{"compound": "gas-phase oxidative addition Rh(C₂H₄)₂(acac) + Si₂H₆ → Rh(C₂H₄)₂(SiH₃)₂(acac)", "system": "acac: acetylacetonate", "method": "transition-state theory with Eckart tunneling on PW6B95-D3(BJ)//ωB97X-D3(BJ)", "remark": "the same calculation in ωB97M-V missed its lab check on rates; may be far slower at low pressure", "log10 k_HPL at 100 °C (k in cm³/molecule/s)": -21.7, "log10 k_HPL at 200 °C (k in cm³/molecule/s)": -20.3, "log10 k_HPL at 300 °C (k in cm³/molecule/s)": -19.3, "log10 k_HPL at 400 °C (k in cm³/molecule/s)": -18.6}